compound & method & remark & result \\
\hline
non-crystalline Al0.82Hf0.18O0.667N0.615 & r2SCAN+rVV10 & a learned potential made the glass & dens. 4.67 g/cc \\
non-crystalline (HfO2)0.578(SiO2)0.266(Lu2O3)0.081(Al2O3)0.075 & r2SCAN+rVV10 & a learned potential made the glass & mass density ρ_m 7.044 g/cc; modulus of elasticity 120.788 GPa; avg. CN of cations 5.483; mean bond length 2.003 Å; per-atom formation energy -3.481 eV per atom \\